Simulation summary

compound; symmetry; functional; remark; E_mix (ref. Mg5HgO6 and Zn5HgO6, both C2/m) [meV per atom]
magnesium zinc mercury oxide Mg2Zn3HgO6; C2, #5; r2SCAN; doubtful: the cell and its end members may not have kept one structure; -3.065